Computed values

- t-Hf0.5Zr0.5O2 (112) slab in vacuum (P42/nmc, 8 cation layers), hkl for a 3.6 × 3.6 × 5.2 Å cell, Hf/Zr planes alternating, 1 × (O → 2 F) per face per 37 Å²: PBEsol on r2SCAN+rVV10 geometries (remark: not checked against measurements; the film left that phase as it relaxed, and what it became depends on the search) surface excess energy per unit area, averaged over the top and bottom surfaces and referenced to the crystal and free HF and H2O at 0 K 0.155 J m-2, ΔE vs. bulk m-phase (P21/c) and free HF and H2O at 0 K 150.9 meV per cation, magnitude of the vacuum-level offset between the two faces 0.00 eV
- t-ZrO2 (001) slab in vacuum (P42/nmc, 2 cation layers), (a, b, c) = (3.6, 3.6, 5.2) Å for indexing, 2:1 F-for-O exchange on both faces, 2 O replaced per face per 26 Å² cell: one-shot HSE06 on r2SCAN+rVV10 orbitals and geometries (remark: not checked against measurements; the film left that phase as it relaxed, and what it became depends on the search) surface excess energy per unit area, averaged over the top and bottom surfaces and referenced to the crystal and free HF and H2O at 0 K -1.322 J m-2, ΔE vs. bulk m-phase (P21/c) and free HF and H2O at 0 K -969.8 meV per cation, formation energy of the F-substituted slab from the clean slab and HF with loss of H2O, per O replaced by 2 F (negative if favourable) -2.003 eV
- vacuum-separated HfO2 (001) slab containing 6 cation planes and constructed from the non-centrosymmetric orthorhombic structure (space group Pca2_1), bulk polarization along c, both surfaces with 3 H2O adsorbed apiece per 26 Å² cell, surface polarity assigned as cleaved: r2SCAN on r2SCAN+rVV10 geometries (remark: not checked against measurements; the film left that phase as it relaxed, and what it became depends on the search) surface excess energy per unit area relative to the parent crystal and gaseous H2O at 0 K, averaged over both sides -0.406 J m-2, ΔE vs. bulk m-phase (P21/c) and free H2O at 0 K -49.1 meV per cation